First-principles data

| compound | symmetry | method | remark | average electron effective mass [m₀] |
|---|---|---|---|---|
| LaGeTe$_{3}$ | P$\bar{3}$1m | MGGAC | - | 0.50 |
| SrPtO3 | P6322 | r2SCAN+D3(BJ) | doubtful: the result may have an error that comes from the set-up or the analysis | 1.59 |